Simulation summary

BaSrSnGe (space group Amm2) by DFT (r2SCAN) → density of states within about 0.2 eV of the Fermi energy 0.303 states/eV per atom, average vF 4.214 10⁵ m/s, Drude plasma energy ħω_p averaged over directions 2.224 eV, ρ × λ (directional average) 51.25 10⁻¹⁶ Ω m²
TbY2Si6 (space group R-3m) by WC (remark: not the ground state; doubtful: the run may have ended in a false, metastable or unconverged electronic or spin state) → density of states within about 0.2 eV of the Fermi energy 3.111 states/eV per atom, maximum site-projected spin moment 0.000 Bohr magnetons